First-principles data

Sr2CaBr6 (C2/m)
functional: HSE06+D3
average nearest-neighbor distance at the 3-coordinate Br site: 3.039 Å

C16H24Br4CuN2 (C2)
functional: HSE06+D3
average nearest-neighbor distance at the 3-coordinate Br site: 2.472 Å